Computed values

Formula  Symmetry  Case  Functional  Result
ZrMoO4  Cmmm  (100) surface  DFT-r2SCAN  vacuum work function 4.14 eV
NiP4  P21/c  -  DFT-r2SCAN  formation energy per atom -0.22 eV atom⁻¹
Ta5Ga3  I4/mcm  (310) surface  DFT-r2SCAN  E_surf 2.53 J m-2
silver copper sulfide  Cmcm, no. 63  -  AFQMC on cohesion (with the RPA's size correction)  E_coh (AFQMC) 3.32 eV atom⁻¹; ratio of the correlation contribution to the total cohesive energy 56 %